DFT results

## O-adsorbed Ru(0001) (θ = 11.9 O/nm², initially adsorbate-free surface), 0.76 nm^2 surface supercell
r2SCAN+rVV10 results
number of severed backbonds in the slab cell: 0.0

## Σ5 (310)[001] symmetric tilt grain boundary in diamond-cubic Si
r2SCAN results
remark: not checked against measurements
interfacial work of separation: 2.89 J/m2

## gas-phase reaction SiMe2(NMe2)2 → SiHMe2(NMe2) + MeN=CH2
transition-state theory on CCSD(T)//PBE0-D3(BJ) results
remark: not checked against measurements
lg(k∞/s⁻¹) at T = 200 °C: -23.8
lg(k∞/s⁻¹) at T = 300 °C: -17.3
lg(k∞/s⁻¹) at T = 400 °C: -12.8

## vacancy-compensated Er-doped Pca2₁ ZrO₂, Er on 6.25% of cation sites and vacancies on 1.56% of O sites, (001) thin film under -2% epitaxial strain, equal biaxial, one Zr₃₀Er₂O₆₃ SQS supercell, single-domain, Cartesian 1 along the longest lattice vector of the polar cell, 3 along +P with fluorite as the zero of polarization
r2SCAN results
remark: not checked against measurements
elastic modulus C44: 83 GPa
elastic modulus C55: 83 GPa
elastic modulus C66: 125 GPa

## octafluorocyclobutane adsorbed on bare RuAl(110), coverage 1.00 per nm², intact
vdW-DF2 results
remark: the same calculation in r2SCAN+rVV10 missed its lab check
adsorbate binding energy Eb (more negative = stronger binding): -0.30 eV

## reaction RhH(PF₃)₃(g) → RhH(PF₃)₂(g) + PF₃(g)
PBE0-D3(BJ)//ωB97X-D3(BJ) results
remark: not checked against measurements
BDE at 0 K: 1.79 eV

## hydrogenated amorphous silicon carbide (SiC:H) with 42% H (modelled as Si40C44H60), reaction Si-Si + NH3 → Si-NH2 + H-Si of one molecule with one Si-Si bond, at one 2.31 Å bond picked as typical, with the attacked Si bonded to 1 H, 2 C and 1 Si, and the leaving Si to 2 C and 2 Si at angles of 103°, 113° and 114° to the bond, at the transition state
r2SCAN+rVV10 results
remark: the glass is a bond-switching model; other bonds change too
imaginary-mode wavenumber with the rest of the host held rigid: 1163 cm-1
Si···Si separation between the attacked centre and the departing atom: 2.62 Å
interatomic distance from the attacked Si center to the N of the reacting molecule: 1.91 Å
distance d(N–H) between the molecule's N and the H being transferred: 1.52 Å
distance between the leaving Si and the transferred H: 1.80 Å

## Ta (Im3̄m), shear plane (123), shear direction [111̄], remaining stresses zero
PBEsol results
remark: not checked against measurements; the functionals may not fail in the same way
shear strain (engineering) at peak stress: 23.6 %